The (001) surface of monoclinic WMoO6 (space group P21/m, no. 11) was studied in HSE06, as a correction to r2SCAN+rVV10, where its HSE06 ionisation potential (IP) equals 9.47 eV and its electron affinity χ of the lowest-energy surface calculated with HSE06 equals 6.77 eV.